Computed values

| Compound | Symmetry | Theory | Formation energy from the elements [eV per atom] |
|---|---|---|---|
| K4BeBi2 | R-3m, no. 166 | PET-OMat-S (machine-learned potential) | -0.25 |